4H-SiC (P63mc), Cl on C's site next to interstitial H, 4H polytype, charge -1, spin 1/2, on the hexagonal site of C, about C1 symmetry, nucleus: C with 4 Si at 1.88 to 1.91 Å, 4.4 Å from the atom with the most spin | hybrid DFT (HSE06) | principal ¹³C hyperfine coupling constant of smallest magnitude: 21.3 MHz | principal ¹³C hyperfine coupling constant of intermediate magnitude: 21.3 MHz | principal ¹³C hyperfine coupling constant of largest magnitude: 26.6 MHz | core polarisation term of the ¹³C isotropic HFCC: -1.37 MHz
C (Fd-3m), O on C's site next to a vacancy of C, charge -1, spin 3/2, about Cs symmetry, nucleus: C with 4 C at 1.53 to 1.55 Å, 2.35 Å from the atom with the most spin | hybrid DFT (HSE06) (remark: the ground state is unsure) | principal ¹³C hyperfine coupling constant of smallest magnitude: 11.0 MHz | principal ¹³C hyperfine coupling constant of intermediate magnitude: 11.2 MHz | principal ¹³C hyperfine coupling constant of largest magnitude: 14.8 MHz | core polarisation term of the ¹³C isotropic HFCC: -0.97 MHz